First-principles data

We ran DFT (r2SCAN) on tetragonal YHf2Rh3 (space group P4/mmm, no. 123) and found that its formation energy is -0.91 eV/atom.